First-principles data

r2SCAN+rVV10 gives triclinic CuNpO2(TeO3)2 (P-1) a hole effective mass along a direction 28° from [1−11] of 2.1 m₀, a hole effective mass along a direction 12° from [111] of 3.4 m₀ and a hole effective mass along a direction 8° from [10−1] of 5.5 m₀.